DFT results

Task: estimate the HSE06 at r²SCAN's lattice result for the Si_N defect in beta-Si3N4 (defect charge -1, near-Cs geometry, strictly C1).
Answer: mean Si–Si distance (defect Si to 3 neighbours) 2.156 Å

Task: estimate the LDA result for perovskite SrTiO3:Ba (4 Ba_Sr per 8 f.u.) (single SQS, fully relaxed, space group Cc, pseudocubic a ≤ b ≤ c) (remark: the same calculation in r2SCAN+rVV10 missed its lab check; the cell is polar, so this may be a frozen ferroelectric's response; omits the quantum motion that keeps real SrTiO3 non-polar).
Answer: soft-mode wavenumber along a 73 cm⁻¹, frequency of the soft mode polarized along b 73 cm⁻¹, frequency of the soft mode polarized along c 78 cm⁻¹, relative contribution of the soft mode to the lattice dielectric constant along a 0.52, soft-mode fraction of the ionic dielectric tensor component ε_ion,bb 0.52 and soft-mode share of the c-axis lattice permittivity 0.40

Task: estimate the r²SCAN-D4//ωB97X-D3(BJ) result for the gas-phase electron-impact dissociative ionization e + AlCl(AsH3) → Al(AsH3)⁺ + Cl + 2e (remark: not checked against measurements).
Answer: 0 K thermochemical threshold energy 10.57 eV

Task: estimate the ωB97M-V//ωB97X-D3(BJ) result for gaseous CoI (name: cobalt monoiodide) (remark: not checked against measurements; includes a large, rough spin-orbit shift; a ground state's spin is unsure; probably a little low, as the bonds to iodine come out too short).
Answer: first VDE of the corresponding monoanion 1.47 eV

Q: What does r2SCAN give for orthorhombic Pca2₁ ZrO2 with Ce on 12.5% of cation sites, the dopants ordered in consecutive neighbouring cation planes perpendicular to the polar phase's a axis (Zr28Ce4O64 simulation cell under stress-free conditions, homogeneous 180° switching with the roles of the ferroelectric and spacer layers reversed) (remark: the same calculation in r2SCAN+rVV10 missed its lab check; real films switch at far lower fields)?
A: The intrinsic coercive field from the maximum slope of the switching path, forward is 7.2 MV/cm and the intrinsic coercive field from the maximum slope of the switching path, backward is 7.3 MV/cm.

Q: What does ωB97X-D3(BJ) give for gaseous TeHCl⁻ (doublet, anion of: chlorohydridotellurium)?
A: The vibrational zero-point energy is 0.169 eV.

Q: What does r²SCAN+rVV10 give for SiH3(NMe2) adsorbed on chlorinated monoclinic HfO2(-111), with 2.3 terminal Cl and 6.9 bridging Cl per nm² (undissociated, 0.76 molecules/nm²)?
A: The closest-contact distance between adsorbate Si and surface Cl atoms not bonded to each other is 3.60 Å, the largest Si-N bond length change, adsorbed minus free molecule is 0.012 Å and the largest C-H bond length change, adsorbed minus free molecule is 0.010 Å.

Q: What does ωB97M-V/C-PCM//B3LYP-D4 give for the breaking of the Si-N bond by F⁻(aq) in silicon nitride modeled as the cluster Si(OH)3-NHSi(OH)3 (1 M etchant, 3 more waters treated explicitly, associative channel) (remark: this method missed its lab check; ωB97M-V's Si-N barriers are far below those from measured etch rates)?
A: The effective activation Gibbs energy at 25 °C (maximum rise above the lowest preceding minimum, reactants included) is 42.9 kJ/mol and the lg(k/s⁻¹) per bond from Eyring theory at 25 °C and c(etchant) = 1 mol/L is 5.3.